{"formula": "titanium impurity in the Σ = 5 (001) twist grain boundary of bcc molybdenum", "case": "1.01 solute atoms per nm²", "xc": "DFT-r2SCAN", "remark": "this method missed its lab check; the solute's site lies off the boundary plane", "segregation energy at the most stable site, relative to the most stable site in bulk Mo (negative = bound) [eV]": 0.11}